First-principles data

## Ga_As centre near the interface of Al2O3-capped In0.5Ga0.5As(110), 9.1 Å into the In0.5Ga0.5As from interface 2, the lower (110) face of In0.5Ga0.5As against Al2O3, at a site bonded to 2 Ga + 2 In
TASK results
remark: one site in one model; one charge is only metastable; the same calculation in HSE06 missed its lab check
(+2/+1) charge transition level above the VBM of In0.5Ga0.5As: -0.46 eV
(+1/0) charge transition level above the VBM of In0.5Ga0.5As: -0.28 eV